r²SCAN gives D019 MoCo₃ in P6₃/mmc, No. 194 a mean on site force constant (Mo) of 204 N/m and a mean on site force constant (Co) of 175 N/m.
r²SCAN gives Zn₂Ga₂O₅ in R3m, No. 160 a highest phonon frequency of 758 cm-1, a highest longitudinal phonon frequency at gamma of 736 cm-1, a mean phonon frequency of 353 cm-1, a Debye temperature of the mean phonon frequency of 676 K, a widest phonon gap of 34 cm-1 and a zero point energy of 65.6 meV/atom.
r²SCAN predicts that YTiSbO₆ in P312, No. 149 (600 K) has a median free path (heat carriers) of 18 nm, a median speed (heat carriers) of 3.3 km/s and a median lifetime (heat carriers) of 4.7 ps.
r²SCAN gives Mg₆SeS₅ in C2/m, No. 12 a mean static permittivity of 15.5, a mean polar phonon of 48 meV and a mean phonon of 27 meV.
r²SCAN predicts that LaMoN₃ in R3c, No. 161 (300 K) has a lattice thermal conductivity of 5.2 W/(m K), an isotopically pure lattice thermal conductivity of 5.3 W/(m K), a lattice thermal conductivity in 100 nm grains of 4.0 W/(m K), a lattice thermal diffusivity of 2.2 mm²/s, an isochoric heat capacity of 2.42 MJ/(m³ K) and a heat capacity weighted anharmonic linewidth percent of frequency of 2.5.
r²SCAN+rVV10 predicts that Tl₃BSe₃ in P2₁/m, No. 11 has a rms displacement along one axis at 298 K (Tl) of 0.193 Å, a rms displacement along one axis at 298 K (B) of 0.148 Å and a rms displacement along one axis at 298 K (Se) of 0.171 Å.
HSE06 gives Ag2GeS3 in Imm2 an electronic permittivity of 6.58, a refractive index of 2.57, a birefringence of 0.057, a reflectance below the gap of 0.193 and an electronic polarisability of 20.7 Å³ per formula unit.
HSE06 with spin–orbit coupling predicts that p-type conduction in primitive-mixed CuAu copper zinc tin sulphide has a highest power factor over relaxation time (with a coefficient of at least 100 microvolt per K, 300 K) of 15 ×10¹⁰ W/(m K² s).